When a Tl substitutional on Ga (site 1 of 2) in Al3Ga2InSb6 [Pm, no. 6] (on 1 of 8 sublattice sites) is calculated with r²SCAN, the unit-cell edge length a is 6.241 Å, the b-axis length is 4.413 Å, the cell length c is 13.26 Å, the average nearest-neighbor distance at the 4-coordinate dopant site is 2.847 Å and the volumetric strain based on volume per atom is 1.037 %. We ran HSE12 on Co substituting for Pt (12-fold site) in Ti5Pt3 [P-4m2] (1 in 12) and found that its N(E) within ~0.4 eV of E_F is 0.441 states/eV per atom. When AlFeMnTi [F-43m, no. 216] is calculated with GGA-PBEsol, the c12 is 142.4 GPa, the c44 is 118.8 GPa, the maximum local spin moment is 1.571 μB, the Poisson's ratio (Voigt–Reuss–Hill average) is 0.283, the v_L (polycrystal) is 7.103 km s⁻¹ and the S-wave velocity of the polycrystalline material is 3.907 km s⁻¹. When SrPtSn3 [Fmm2] is calculated with BEEF-vdW, the mean atomic volume is 27.7 Å3/atom. We ran r²SCAN on the (100) surface of Pt4Pd3 [Immm] (6.9 Å film) and found that its work function φ is 4.84 eV. We ran optPBE-vdW on the Zn4HgS3Te2(010) surface [Cm, no. 8] (slab thickness = 6.1 Å) and found that its EA is 4.09 eV. When Al3RhMg2 [P6_3/mmc, no. 194] is calculated with OFR2, the N(E) within ~0.4 eV of E_F is 0.384 states/eV per atom. When Co substituting for Fe in FeGe2 [I4/mcm] (1 in 8) is calculated with PBEsol+DMFT, the maximum dynamically screened moment of a d shell in the paramagnetic state is 1.007 μB and the largest instantaneous d-shell moment m_inst is 1.921 μB.